Calculated properties

MgO (Fm-3m), Ag on Mg's site, charge -1; DFT-PBEsol; Ag–O interatomic distance (6 closest O neighbours): 2.28 angstrom; Ag–O bond-stretching stiffness for each of the 6 O atoms closest to Ag: 4.4 eV/Å²